Simulation summary

Q: What does r2SCAN+rVV10 give for Cmcm ZrSi2(001) on P63/mmc BaAgP(0001), fit 2 (remark: this method failed a lab check: work of separation)?
A: The ideal work of separation is 0.985 J/m2.

Q: What does r2SCAN+rVV10 give for tungsten disilicide (101) with a zirconium (0001) overlayer?
A: The ideal work of separation is 4.22 J/m2, the minimum atom–atom distance between film and substrate is 2.64 Å and the contact potential is -0.789 eV.

Task: estimate the r2SCAN+rVV10 result for strontium orthovanadate (011̄2) with a neodymium gallate (001) overlayer.
Answer: ideal work of separation 1.59 J/m2, minimum atom–atom distance between film and substrate 1.72 Å and interface dipole barrier 1.42 eV

Q: What does r2SCAN+rVV10 give for silicon (100) with an arsenic pentoxide (100) overlayer?
A: The ideal work of separation is 3.36 J/m2, the minimum atom–atom distance between film and substrate is 1.56 Å and the interface dipole barrier is 1.31 eV.